Compound & System & Functional & Remark & H(TS) − ΣH(isolated starting reactants) at 298 K for step 2 of 2 on the singlet path [kJ/mol] \\
\hline
the gas-phase ligand exchange Cu(iPr-amd) + BH3 → CuH + BH2N(C(CH3)(NCH(CH3)2))(CH(CH3)2) & iPr-amd: N,N'-diisopropylacetamidinate & r2SCAN-D4//ωB97X-D3(BJ) & not checked against measurements & -257.3 \\